Calculated properties

DFT-PBEsol predicts that the (001) face of stishovite (silica) (thickness t = 8.1 Å) has a valence band maximum below the vacuum level of 6.78 eV. Experimentally, SiO2 (amorphous) has an ionisation energy of 9.4 eV.
DFT-r2SCAN gives a sheet of CdP2SnS6 (space group R-3) (2 layers) a valence band maximum below the vacuum level of 5.77 eV.
r2SCAN+D4 gives a sheet of Bi2Te3 (space group R-3m) (2 layers) a valence band maximum below the vacuum level of 5.11 eV. When Bi2Te3 (R-3m) is measured, the ionisation energy is 5.3 eV (photoemission threshold).
DFT-r2SCAN gives a sheet of β-gallium selenide (space group P6₃/mmc) (2 ML) a valence band maximum below the vacuum level of 5.75 eV. Measurements on GaSe (phase not stated) find an ionisation energy of 5.4 eV.
HSE06@PBE predicts that the (100) face of Pb₃Se₂Te (space group Immm) (thickness t = 8.9 Å) has a valence band maximum below the vacuum level of 4.90 eV.
PBEsol+D3 predicts that the (112̄0) face of Hg₂Zn₃S₄Se (space group R3m) (thickness t = 7.9 Å) has a valence band maximum below the vacuum level of 5.90 eV.
DFT-r2SCAN predicts that the (110) face of ordered Sn₀.₅Si₀.₅O₂ (space group C222₁) (thickness t = 10.2 Å) has a valence band maximum below the vacuum level of 8.74 eV.
DFT-r2SCAN predicts that a (11-20) film of GaAl₂Sb₃ (slab thickness ca. 9 Å, Miller indices {110} in the underlying cubic lattice, Bi substitution at the outermost Sb positions) has a valence band maximum below the vacuum level of 4.52 eV.
DFT-r2SCAN gives the (100) face of Ca₄Bi₂O (space group I4/mmm) (thickness t = 4.7 Å) a valence band maximum below the vacuum level of 3.33 eV.
DFT-HSE06 gives the (112̄0) face of Zn₂AsBr (space group R3m) (thickness t = 8.1 Å) a valence band maximum below the vacuum level of 5.70 eV.
DFT-PBEsol gives a sheet of Bi3SbSe6 (remark: doubtful) a valence band maximum below the vacuum level of 5.75 eV.
PW91 predicts that a (110) film of MgTe (about 12 Å thick, with S for the outermost Te) has a valence band maximum below the vacuum level of 4.27 eV.
DFT-PBEsol predicts that a sheet of BiSbTe₃ has a valence band maximum below the vacuum level of 5.14 eV.
DFT-PBE predicts that the (110) face of zinc oxide (ZnO) (space group F4̄3m) (thickness t = 9.8 Å) has a valence band maximum below the vacuum level of 5.99 eV. Experiment gives ZnO (P63mc) an ionisation energy of 8 eV (approximate).
DFT-PBE gives a sheet of GST124 (GeSb₂Te₄) (remark: doubtful) a valence band maximum below the vacuum level of 5.13 eV.
DFT-r2SCAN gives the (112̄0) face of MgCdAsCl (space group P3m1) (thickness t = 4.4 Å) a valence band maximum below the vacuum level of 5.60 eV.